* amorphous oxide with a metal composition of In:Ga:Zn = 4:1:1, In atom (with a share of the trapped electrons; neighbours O at 2.14, 2.26, 2.31 and 2.35 Å; nearest metal In at 3.37 Å; 4.13 Å from the defect) at interstitial H (charge -1; as a hydroxyl; nearest metals Zn at 2.3 Å, In at 2.6 Å, In at 2.6 Å, Zn at 2.9 Å and In at 3.0 Å): r2SCAN ΔSCF (remark: not checked against measurements; a learned potential made the glass; it may ionize in a larger cell; metals trap two of the electrons, and in HSE06 such forms are almost never as stable as charge +1; without the cell's charged background, about 0.2 eV higher per unit of positive charge) ΔBE(In 3d) relative to the In mean in the defect-free film -0.92 eV
* amorphous oxide with a metal composition of In:Ga:Zn = 5:1:3, In atom (neighbours O at 2.12, 2.14, 2.18, 2.19, 2.44 and 2.59 Å; nearest metal Zn at 3.31 Å; 2.68 Å from the defect) at interstitial H (charge +1; as a hydroxyl; nearest metals In at 2.6 Å, In at 2.6 Å, In at 2.7 Å, In at 2.7 Å and In at 2.8 Å): HSE06 ΔSCF on r2SCAN geometries (remark: not checked against measurements; a learned potential made the glass; without the cell's charged background, about 0.2 eV higher per unit of positive charge) ΔBE(In 3d) relative to the In mean in the defect-free film 0.37 eV
* a-InGaO (In:Ga = 2:1), In atom (with a share of the trapped electrons; neighbours O at 2.10, 2.13, 2.17 and 2.24 Å; nearest metal In at 2.99 Å; 2.02 Å from the defect) at an O vacancy (charge 0; the missing O was bonded to 3 In; nearest metals In at 1.7 Å, In at 2.0 Å, In at 2.2 Å, In at 3.2 Å and In at 3.3 Å): HSE06 ΔSCF on r2SCAN geometries (remark: not checked against measurements; a learned potential made the glass) ΔBE(In 3d) relative to the In mean in the defect-free film 0.03 eV
* amorphous oxide with a metal composition of In:Ga:Zn = 5:1:6, In atom (with a share of the trapped electrons; neighbours O at 2.12, 2.24, 2.33 and 2.45 Å; nearest metal In at 2.99 Å; 2.13 Å from the defect) at an O vacancy holding one H (charge -1; as H on metal; the missing O was bonded to 4 In; nearest metals In at 1.5 Å, In at 2.1 Å, In at 2.2 Å, In at 2.5 Å and Zn at 3.7 Å): r2SCAN ΔSCF (remark: not checked against measurements; a learned potential made the glass; it may ionize in a larger cell; metals trap two of the electrons, and in HSE06 such forms are almost never as stable as charge +1; without the cell's charged background, about 0.2 eV higher per unit of positive charge) ΔBE(In 3d) relative to the In mean in the defect-free film -0.54 eV
* amorphous In-Ga-Zn oxide (In:Ga:Zn = 10:1:1), In atom (neighbours O at 2.12, 2.13, 2.13 and 2.15 Å; H at 1.95 Å; nearest metal In at 3.33 Å; 1.95 Å from the defect) at an O vacancy holding one H (charge +1; as H on metal; the missing O was bonded to 4 In; nearest metals In at 2.1 Å, In at 2.1 Å, In at 2.5 Å, In at 2.9 Å and Zn at 3.7 Å): LAK ΔSCF on r2SCAN geometries (remark: not checked against measurements; a learned potential made the glass; without the cell's charged background, about 0.2 eV higher per unit of positive charge) ΔBE(In 3d) relative to the In mean in the defect-free film 0.42 eV
* amorphous oxide with a metal composition of In:Ga:Zn = 2:3:1, In atom (neighbours O at 2.04, 2.07, 2.11 and 2.21 Å; H at 1.85 Å; nearest metal Ga at 3.16 Å; 1.85 Å from the defect) at an O vacancy holding two H (charge 0; as two H on metals; the missing O was bonded to 1 In and 2 Ga; nearest metals Ga at 2.0 Å, In at 2.1 Å, Ga at 2.5 Å, In at 3.0 Å and Ga at 3.4 Å): r2SCAN ΔSCF (remark: not checked against measurements; a learned potential made the glass) ΔBE(In 3d) relative to the In mean in the defect-free film -0.16 eV
* a-InGaO (In:Ga = 3:1), In atom (with a share of the trapped electrons; neighbours O at 2.17, 2.17, 2.25 and 2.33 Å; nearest metal In at 2.91 Å; 2.66 Å from the defect) at an O vacancy holding one H (charge -1; as H on metal; the missing O was bonded to 3 In and 1 Ga; nearest metals In at 1.9 Å, In at 2.0 Å, Ga at 2.1 Å, In at 2.7 Å and Ga at 3.7 Å): HSE06 ΔSCF on r2SCAN geometries (remark: not checked against measurements; a learned potential made the glass; it may ionize in a larger cell; metals trap two of the electrons, and in HSE06 such forms are almost never as stable as charge +1; without the cell's charged background, about 0.2 eV higher per unit of positive charge) ΔBE(In 3d) relative to the In mean in the defect-free film -0.39 eV
* amorphous oxide with a metal composition of In:Ga:Zn = 2:1:2, In atom (neighbours O at 2.09, 2.10, 2.14, 2.16 and 2.18 Å; nearest metal Zn at 2.96 Å; 2.33 Å from the defect) at an O vacancy (charge +2; the missing O was bonded to 3 In; nearest metals In at 2.3 Å, In at 2.4 Å, In at 2.5 Å, Zn at 3.2 Å and In at 3.4 Å): HSE06 ΔSCF on r2SCAN geometries (remark: not checked against measurements; a learned potential made the glass; includes a lasting rearrangement of the glass; without the cell's charged background, about 0.2 eV higher per unit of positive charge) ΔBE(In 3d) relative to the In mean in the defect-free film 0.34 eV
* amorphous oxide with a metal composition of In:Ga:Zn = 3:2:1, In atom (with a share of the trapped electrons; neighbours O at 2.17, 2.19, 2.19 and 2.36 Å; nearest metal In at 2.88 Å; 2.01 Å from the defect) at an O vacancy holding one H (charge -1; as H on metal; the missing O was bonded to 3 In; nearest metals In at 1.9 Å, In at 2.0 Å, In at 2.4 Å, In at 3.0 Å and Ga at 3.5 Å): r2SCAN ΔSCF (remark: not checked against measurements; a learned potential made the glass; metals trap two of the electrons, and in HSE06 such forms are almost never as stable as charge +1; without the cell's charged background, about 0.2 eV higher per unit of positive charge) ΔBE(In 3d) relative to the In mean in the defect-free film -0.20 eV
* amorphous In-Ga-Zn oxide (In:Ga:Zn = 1:1:4), In atom (neighbours O at 2.11, 2.12, 2.14, 2.18 and 2.24 Å; nearest metal Zn at 3.13 Å; 2.67 Å from the defect) at interstitial H (charge +1; as a hydroxyl; nearest metals Zn at 2.4 Å, Zn at 2.4 Å, Zn at 2.4 Å, Zn at 2.6 Å and In at 2.7 Å): LAK ΔSCF on r2SCAN geometries (remark: not checked against measurements; a learned potential made the glass; includes a lasting rearrangement of the glass; without the cell's charged background, about 0.2 eV higher per unit of positive charge) ΔBE(In 3d) relative to the In mean in the defect-free film 0.28 eV
* a-InGaO (In:Ga = 1:1), In atom (neighbours O at 2.01, 2.02, 2.11, 2.12 and 2.45 Å; nearest metal Ga at 3.04 Å), defect-free, melt-quenched sample 7: r2SCAN ΔSCF (remark: not checked against measurements; a learned potential made the glass) ΔBE(In 3d) relative to the In mean in the defect-free film 0.06 eV
* amorphous oxide with a metal composition of In:Ga:Zn = 3:1:1, In atom (neighbours O at 2.10, 2.11, 2.12, 2.17 and 2.27 Å; nearest metal Ga at 2.85 Å; 2.8 Å from the defect) at interstitial H (charge +1; as a hydroxyl; nearest metals Zn at 2.4 Å, In at 2.6 Å, In at 2.7 Å, In at 2.8 Å and In at 3.4 Å): r2SCAN ΔSCF (remark: not checked against measurements; a learned potential made the glass; without the cell's charged background, about 0.2 eV higher per unit of positive charge) ΔBE(In 3d) relative to the In mean in the defect-free film 0.28 eV
* a-InZnO (In:Zn = 1:2), In atom (with a share of the trapped electrons; neighbours O at 2.09, 2.11 and 2.13 Å; nearest metal Zn at 2.74 Å; 1.59 Å from the defect) at an O vacancy (charge 0; the missing O was bonded to 2 In and 1 Zn; nearest metals In at 1.6 Å, Zn at 1.6 Å, In at 2.1 Å, Zn at 2.9 Å and Zn at 3.2 Å): HSE06 ΔSCF on r2SCAN geometries (remark: not checked against measurements; a learned potential made the glass) ΔBE(In 3d) relative to the In mean in the defect-free film 0.04 eV
* a-InZnO (In:Zn = 1:1), In atom (neighbours O at 2.09, 2.15, 2.18, 2.23 and 2.55 Å; H at 1.82 Å; nearest metal Zn at 2.80 Å; 1.82 Å from the defect) at an O vacancy with one H 3.4 Å away (charge -1; as H on metal; the missing O was bonded to 3 In and 1 Zn; the metals nearest to the vacant site are Zn at 1.6 Å, In at 1.9 Å, In at 1.9 Å, In at 2.8 Å and In at 3.4 Å): HSE06 ΔSCF on r2SCAN geometries (remark: not checked against measurements; a learned potential made the glass; it may ionize in a larger cell; metals trap two of the electrons, and in HSE06 such forms are almost never as stable as charge +1; without the cell's charged background, about 0.2 eV higher per unit of positive charge) ΔBE(In 3d) relative to the In mean in the defect-free film -0.10 eV
* amorphous oxide with a metal composition of In:Ga:Zn = 2:1:1, In atom (neighbours O at 2.14, 2.16, 2.16, 2.18 and 2.20 Å; H at 1.92 Å; nearest metal Zn at 2.86 Å; 1.92 Å from the defect) at an O vacancy holding one H (charge +1; as H on metal; the missing O was bonded to 3 In and 1 Zn; nearest metals In at 2.0 Å, Zn at 2.0 Å, In at 2.3 Å, In at 2.4 Å and Ga at 3.2 Å): r2SCAN ΔSCF (remark: not checked against measurements; a learned potential made the glass; without the cell's charged background, about 0.2 eV higher per unit of positive charge) ΔBE(In 3d) relative to the In mean in the defect-free film -0.27 eV
* a-InZnO (In:Zn = 2:1), In atom (with a share of the trapped electrons; neighbours O at 2.13, 2.18 and 2.23 Å; H at 2.41 Å; nearest metal Zn at 2.83 Å; 1.41 Å from the defect) at an O vacancy with one H 2.8 Å away (charge -1; as H on metal; the missing O was bonded to 3 In; the metals nearest to the vacant site are In at 1.4 Å, Zn at 2.0 Å, Zn at 2.4 Å, In at 2.5 Å and Zn at 3.2 Å): HSE06 ΔSCF on r2SCAN geometries (remark: not checked against measurements; a learned potential made the glass; the structure isn't a minimum in HSE06; it may ionize in a larger cell; metals trap two of the electrons, and in HSE06 such forms are almost never as stable as charge +1; without the cell's charged background, about 0.2 eV higher per unit of positive charge) ΔBE(In 3d) relative to the In mean in the defect-free film -0.08 eV